Calculated properties

When the elementary step Ta(CH₃)₂(NH₃)Cl₂* → Ta(CH₃)₂(NH₂)Cl₂* + H* on the N-terminated (101̄1) surface of ε-phase TaN is calculated with harmonic transition-state theory on RPBE//rev-vdW-DF2 (remark: a bond is so stretched that an adsorbate may be little more than its pieces; further bonds break past the saddle), the log10 of the backward rate constant in site⁻¹ s⁻¹ at 300 °C and unit coverages is -1.5. We ran harmonic transition-state theory on RPBE//rev-vdW-DF2 on CH₃OH* → CH₃* + OH* on CH₂CHCHCH₂-precovered Ru(0001) (2.0 CH₂CHCHCH₂/nm²) (in-plane cell area 1.02 nm²) (remark: a structure isn't fully relaxed; a lower path, on which other bonds change too, may exist) and found that its log10 of the backward rate constant in site⁻¹ s⁻¹ at 300 °C and unit coverages is 0.9 and its log10 of the unblocked reaction probability per gas-surface encounter at 300 °C (no blocking by the layer) is -12.7. We ran harmonic transition-state theory on r²SCAN+rVV10//rev-vdW-DF2 on the reaction Co(acac)2* → Co(CH3C(O)CHC(CH2)O)(acac)* + H* on Al/Co-terminated CoAl(110) (acac: acetylacetonate) (remark: the same calculation in rev-vdW-DF2 missed its lab check on barriers; the program warned about an electronic state; the energy of spin polarization is rev-vdW-DF2's; may be bound too weakly, as this method favours another spin; the slab's lower magnetic state isn't used) and found that its log10 of the backward rate constant in site⁻¹ s⁻¹ at 300 °C and unit coverages is 5.1. When the decomposition of surface-bound W(CH₃)₆ to surface-bound W(CH₂)(CH₃)₅ and hydrogen adatom on W(110) is calculated with harmonic transition-state theory on rev-vdW-DF2 (remark: this method missed its lab check on barriers), the log10 of the backward rate constant in site⁻¹ s⁻¹ at 300 °C and unit coverages is -17.2.